* NaAgHgO2 (I4mm, no. 107), at 7.5 GPa: GGA-PBEsol computed electronic band gap 0.00 eV
* TaRuO4 (P21/c, no. 14): GGA-PBEsol magnetic moment 0.04 μ_B/atom